Crystal  Space group  System  Functional  Remark  Result
orthorhombic CuSiO3  Pmma, no. 51  uniaxially strained by +3% along [010], zero transverse strain  r2SCAN+D3(BJ)  not the ground state  average nearest-neighbor distance ⟨dNN⟩ 1.692 Å; smallest first-neighbour distance of silicon 1.618 Å; d_max from Si to its first coordination shell 1.678 Å
rhombohedral Gd2Ru3Pt  R-3m, no. 166  -  SevenNet-0 (machine-learned potential)  -  elastic stiffness constant C44 19.55 GPa; νH 0.448; longitudinal wave speed cL in a polycrystal 4.011 km/s; speed of sound (shear waves, polycrystal) 1.235 km/s; Debye temperature from elastic constants 158.5 K
tetragonal Ti4O5  I4/m, no. 87  -  AM05  -  electronic DOS in a window of about ±0.2 eV centered on the Fermi energy 0.454 states/eV per atom
trigonal NaIrTe2  P-3m1, no. 164  -  PET-OMAD-S (machine-learned potential)  -  compression modulus 53 GPa